bare (0001)-oriented ruthenium surface, C atom (bonded to 3 H and C) of intact adsorbed RuCpEt(CO)2, coverage 0.99 per nm² / r2SCAN on r2SCAN+rVV10 geometries (remark: at best metastable, as a reacted form is lower; the hole is probably overscreened in this small cell; a charge-transfer final state, so the main line may lie higher) / Bader charge of C (with the core hole, counting its charge) -1.11 e / adsorbate's gain of Bader electrons with the core hole (which overstates the charge transfer) 0.67